Crystal & Symmetry & System & Functional & Remark & E_form [eV] \\
\hline
chalcopyrite AgGaS₂ & - & neutral Ag vacancy, 32-atom supercell, referenced to the pure elements & MACE-MPA-0+D3(BJ) (machine-learned potential) & - & 0.69 \\
Ti2MoSi6 & C222 & neutral Mo vacancy, 36-atom cell, from the pure elements & optB88-vdW & doubtful: it includes the strain energy of another functional's geometry & 3.49 \\
TaNbCN & R3m & neutral N vacancy, 28-atom supercell, referenced to the pure elements & SevenNet-0 (machine-learned potential) & - & 1.33 \\
Hf3TaNb2C6 & P-3m1 & neutral Hf vacancy (site 1 of 2), 36-atom cell, from the pure elements & SevenNet-0 (machine-learned potential) & - & 5.53 \\
Mg₂SnSiO₆ & R3 & neutral Si antisite on the Mg site (site 2 of 2), 40-atom supercell, referenced to the pure elements & DFT (LDA) & doubtful: it includes the strain energy of another functional's geometry & 4.93 \\
hafnium tin oxide HfSnO₄ & I4₁md & neutral Hf antisite on the Sn site, 24-atom supercell, referenced to the pure elements & DFT (PBE) & doubtful: it includes the strain energy of another functional's geometry & -5.50 \\
vacancy-ordered double perovskite Rb₂SnBr₆ & - & neutral Sn vacancy, 36-atom supercell, referenced to the pure elements & DFT (PBE) & doubtful: the cell's symmetry or starting geometry may have kept it from a lower structure & 7.24 \\
In₄Ga₂P₃As₃ & Cm & neutral As vacancy (next to 3 Ga and 1 In), 36-atom supercell, referenced to the pure elements & DFT (r2SCAN) & doubtful & 3.06 \\
indium chloride InCl & Cmcm & neutral In vacancy, supercell size: 24 atoms, chemical potential limit: In-rich & DFT (PBEsol) & - & 0.68 \\
HfSSe & P3m1 & neutral Se vacancy (site 2 of 3), 36-atom supercell, referenced to the pure elements & DFT (LDA) & doubtful: it includes the strain energy of another functional's geometry & 3.92 \\
Cu₂FeSSe₂ & P3m1 & neutral Cu vacancy (next to 3 S), 36-atom supercell, referenced to the pure elements & PET-OMat-S (machine-learned potential) & - & 0.71 \\
hafnium silicide Hf₂Si & I4/mcm & neutral Si vacancy, supercell size: 24 atoms, chemical potential limit: Si-rich & RPBE & doubtful: it includes the strain energy of another functional's geometry & 3.15 \\
niobium tungsten sulfide NbW₃S₈ & Pmm2 & neutral S vacancy (site 1 of 4), 24-atom supercell, referenced to the pure elements & DFT (r2SCAN) & doubtful: it includes the strain energy of another functional's geometry & 3.36 \\
calcium lead fluoride CaPbF₄ & R3̄m & neutral Ca vacancy, -1% biaxial strain in the (0001) plane (cubic {111}), 24-atom supercell, referenced to the pure elements & DFT (PBE) & - & 11.28 \\
BN & P6̄m2 & neutral N vacancy (site 2 of 2), supercell size: 48 atoms, chemical potential limit: B-rich & SCAN & doubtful: it includes the strain energy of another functional's geometry & 5.59 \\
ordered Ge₀.₅Si₄.₅C & P1 & neutral Si vacancy (site 9 of 9), 24-atom supercell, referenced to the pure elements & r2SCAN+SOC & doubtful: it includes the strain energy of another functional's geometry & 2.57 \\
wurtzite AlN & P6₃mc & neutral interstitial Li, supercell size: 36 atoms, chemical potential limit: Al-rich & MACE-MPA-0 (machine-learned potential) & - & 1.54 \\
ordered In₀.₅Ga₀.₅N & P3m1 & neutral In vacancy (site 1 of 3), 36-atom supercell, referenced to the pure elements & DFT (PBEsol) & - & 6.05 \\
ordered In₀.₇₅Ga₀.₂₅Se & P3m1 & neutral In vacancy (site 2 of 3), 32-atom supercell, referenced to the pure elements & PBE+D3(BJ) & - & 2.21 \\
rock-salt RbCl & - & neutral Rb self-interstitial, supercell size: 32 atoms, chemical potential limit: Rb-rich & DFT (PBEsol) & doubtful & 2.41 \\
yttrium indium nitride YInN₂ & P4/mmm & neutral N vacancy (next to 4 In and 2 Y), 32-atom supercell, referenced to the pure elements & PET-MAD-S 1.6 (machine-learned potential) & - & 1.29 \\
Ag & Fm3̄m & neutral interstitial C, 27-atom supercell, referenced to the pure elements & WC & doubtful: it includes the strain energy of another functional's geometry & 3.85 \\
rutile GeO₂ & P4₂/mnm & neutral O vacancy, supercell size: 24 atoms, chemical potential limit: O-rich & RPBE & doubtful: it includes the strain energy of another functional's geometry & 3.74 \\
novgorodovaite (CaCH₂O₃Cl) & - & neutral Cl vacancy, 32-atom supercell, referenced to the pure elements & PBE+D3(BJ) & doubtful: it includes the strain energy of another functional's geometry & 3.97 \\
InGaSeTe & P3m1 & neutral Se antisite on the Te site (next to 3 Ga), 32-atom supercell, referenced to the pure elements & PBE+D3(BJ) & - & -0.42 \\
ordered Hf₀.₇₅Zr₀.₂₅O₂ & Pmm2 & neutral Hf vacancy (site 1 of 2), 24-atom supercell, referenced to the pure elements & PW91 & doubtful: it includes the strain energy of another functional's geometry & 15.83 \\
stannite Cu₂HgSnSe₄ & I4̄2m & neutral Se antisite on the Sn site, 32-atom supercell, referenced to the pure elements & PW91 & doubtful: it includes the strain energy of another functional's geometry & 1.96 \\
W2CSi & P63/mmc & neutral Si vacancy, 32-atom cell, from the pure elements & DFT (r2SCAN) & doubtful: the cells may differ in a second way, such as a distortion that only some of them made, so their differences needn't come from the stated change & 0.51 \\
Al2NP & R-3m & neutral Al-on-P antisite, 28-atom cell, from the pure elements & DFT (r2SCAN) & - & 1.05 \\
yttrium cadmium indium oxide YCdInO₄ & R3m & neutral O self-interstitial, 28-atom supercell, referenced to the pure elements & MACE-MPA-0 (machine-learned potential) & - & 0.79 \\
Mg₃Zn₃S₅Se & P3m1 & neutral Se vacancy, 48-atom supercell, referenced to the pure elements & PBE+D3 & doubtful: it includes the strain energy of another functional's geometry & 3.53 \\
barium platinum phosphide BaPtP & P2₁3 & neutral Ba vacancy, 24-atom supercell, referenced to the pure elements & DFT (LDA) & - & 3.07 \\